{"formula": "rhombohedral BSe", "sg": "R-3m, rhombohedral", "case": "at 600 K", "xc": "r²SCAN+rVV10", "median free path of the heat carriers [nm]": 68, "median speed of heat-carrying phonons [km s⁻¹]": 3.1, "median heat-carrier lifetime [ps]": 18}
{"formula": "perovskite GdScO3", "case": "at 300 K", "xc": "r2SCAN", "median free path of the heat carriers [nm]": 55, "median speed of heat-carrying phonons [km s⁻¹]": 3.2, "median heat-carrier lifetime [ps]": 14}